[HSE06] Al3NP2 (C222, no. 21): calculated direct band gap = 1.046 eV, harmonic average of the effective mass of holes over crystal directions = 0.503 m0
[LDA] ZnIn2Se4 (P-42m, no. 111): CBM effective mass = 0.11 m0
[LDA] Al6As5Sb (P-4m2, no. 115) (remark: doubtful): CBM effective mass = 0.22 m0
[HISS] NbTi2Mo3 (Amm2): volume = 16.0 A^3/atom
[PBEsol] LiTiRhSi (F-43m, no. 216): volume = 12.9 A^3/atom
[r2SCAN+D3(BJ)-ATM+SOC] Ti4ZnInO2 (P-6m2, no. 187), (10-10) in-plane biaxial strain of +2.4%: volume = 13.8 A^3/atom
[MS-B86bl] V2Ru (P-3m1), on the lattice of Ta2Ru: density of states within about 0.2 eV of the Fermi energy = 0.719 states/eV per atom
[PBEsol] RbKLiRhH6 (P3m1, no. 156) (remark: doubtful: two programs disagree under PBEsol): birefringence Δn (ne − no) = 0.065
[HSE06] Nb2RuMo2 (I4/mmm, no. 139) (remark: doubtful: it includes the strain energy of another functional's geometry): formation energy per atom = -0.24 eV per atom
[r2SCAN] NaSnS2 (R-3m, no. 166): density of states within about 0.2 eV of the Fermi energy = 0.534 states/eV per atom, average electron speed at the Fermi level = 3.426 10⁵ m/s, direction-averaged Drude plasma frequency = 3.066 eV, in-plane Drude plasma frequency = 3.461 eV, Drude plasma frequency for light polarized along c = 2.059 eV, ρ0λ averaged over transport directions = 20.52 10⁻¹⁶ Ω m²
[PET-OMAD-S (machine-learned potential)] K2YBiS4 (P2/m, no. 10), under uniaxial strain of +2.25% in the [100] direction (remark: without LO-TO splitting): highest-frequency Γ mode without LO–TO splitting = 259 1/cm
[r2SCAN] CsNaPdH2 (I4mm), +1.5% biaxial strain in the (001) plane, other dimensions held: mean NN distance = 2.173 angstrom, min. H–1NN distance = 1.661 angstrom, longest H–neighbour distance in the first coordination sphere = 1.686 angstrom
[r2SCAN] B2PAs (P-4m2, no. 115), at 12 GPa: frequency of the lowest Γ-point optical mode (negative values denote imaginary frequencies) = 260.1 1/cm, average lattice thermal conductivity at 300 K = 567.7 W m-1 K-1, phonon thermal conductivity perpendicular to the c-axis at 300 K = 608.9 W m-1 K-1, c-axis κ_lat at 300 K = 485.5 W m-1 K-1, Tr(κL)/3 at 300 K with zero isotopic mass variance = 622.4 W m-1 K-1
[HSE06] Ti3InN (Pm-3m, no. 221), under uniaxial strain of +1.5% in the [001] direction: strain energy Es = -8.977 meV per atom, uniaxial stress (tension positive) = -3.731 GPa
[PBEsol] Ga6PAs5 (P3m1, no. 156): formation energy per atom = -0.31 eV per atom
[r2SCAN+D3(BJ)] ordered AlSe0.25S0.75 (Cm, no. 8): harmonic average of the effective mass of holes over crystal directions = 0.622 m0
[r2SCAN] Al2B3N5 (Imm2, no. 44), at 9 GPa: longest N–neighbour distance in the first coordination sphere = 1.646 angstrom, ΔV/V0 = -2.867 %
[r2SCAN] MgZn2SSe2 (I-4m2), +3% biaxial strain in the (100) plane: strain energy Es = 14.46 meV per atom, avg. in-plane stress (+ = tension) = 3.422 GPa
[r2SCAN] Al4BAs3Sb2 (R3m, no. 160), at 1 GPa: unit-cell parameter a = 4.030 angstrom, unit-cell parameter c = 49.85 angstrom, mass density = 4.172 g cm⁻³, mean NN distance = 2.403 angstrom, min. As–1NN distance = 2.071 angstrom, longest As–neighbour distance in the first coordination sphere = 2.460 angstrom
[HSE06] ordered KRbS0.5Se0.5 (P4mm, no. 99): mass density = 2.707 g cm⁻³, mean NN distance = 3.169 angstrom, unit-cell parameter a = 5.109 angstrom, unit-cell parameter c = 8.465 angstrom, avg. NN distance at the Rb site (12 neighbors) = 3.683 angstrom
[r2SCAN+rVV10] SnTiS2Se2 (P3m1, no. 156) (remark: doubtful: the gap is so narrow that the bands may be inverted): harmonic average of the effective mass of holes over crystal directions = 0.194 m0
[GFN1-xTB (tight binding)] GeSi2 (Imma, no. 74), (001) in-plane biaxial strain of -3%: strain energy Es = 17.19 meV per atom, avg. in-plane stress (+ = tension) = -4.167 GPa
[PET-OMAD-S+D3(BJ) (machine-learned potential)] K2CdTe2 (Ibam, no. 72): volume = 34.6 A^3/atom
[r2SCAN] Ba2Sr2AsSbI2 (P2/m), on the lattice of Ba2Sr2AsSbBr2: frequency of the lowest Γ-point optical mode (negative values denote imaginary frequencies) = 38.13 1/cm